Simulation summary

defect pyrochlore CsTaTeO$_6$ (Imma)
functional: DFT (r2SCAN)
formation energy: -2.2 eV per atom

Cs$_2$KLaF$_6$ (Fm$\bar{3}$m)
functional: DFT (r2SCAN)
formation energy: -3.5 eV per atom

Hf$_3$Pt (Pm$\bar{3}$n)
functional: DFT-PBE
formation energy: -0.5 eV per atom

LaYGe$_3$ (Cmme)
functional: DFT (r2SCAN)
formation energy: -0.8 eV per atom

RbCrCl$_3$ (Imma)
functional: r²SCAN+U+rVV10
formation energy: -1.7 eV per atom

V$_2$N (Pnnm)
functional: DFT-PBE
formation energy: -1.0 eV per atom
experiment: V2N (P-31m): formation enthalpy -264.5 kJ/mol (298 K)

BeCN$_2$ (Cmc2$_1$)
functional: r²SCAN+rVV10
formation energy: -0.5 eV per atom

Ca3Cu4Si (Cmcm)
functional: DFT (r2SCAN)
formation energy: -0.2 eV per atom